Calculated properties

Crystal  Symmetry  Case  Theory  Calculated smallest direct gap [eV]  measured
Ga₅N₂P₂As(11-20) surface  R3m, No. 160  film thickness 5.4 Å  r2SCAN  1.082  -
Ga3P2As  P3m1  (11-20) surface, 5.9 Å film  PBE  0.706  -
InAlO3  P63/mmc  (10-10) surface, 8.5 Å film  HSE06@PBE  3.160  -
rhombohedral aluminium carbide(11-20) surface  R-3m, No. 166  film thickness 5.0 Å  PBE+D3(BJ)  0.422  -
wurtzite indium(III) nitride(10-10) surface  -  film thickness 9.2 Å  HSEsol  0.999  bulk InN (P63mc): band gap = 0.7 eV (300 K, direct)
HfZrO₄ (hafnium zirconate)  Cmmm, No. 65  (010) facet, film thickness 6.9 Å  PBEsol  3.572  -
TlBiSeTe  R3m  (11-20) surface, 8.7 Å film  HSE06@PBE  1.510  -
Sc2TiSiO7  Cm  (010) surface, 8.7 Å film  HSE06  5.658  -